Q: What does DFT (LDA) give for Be3CuS4 (P-43m) (remark: doubtful: it includes the strain energy of another functional's geometry)?
A: The formation energy is -0.90 eV/atom.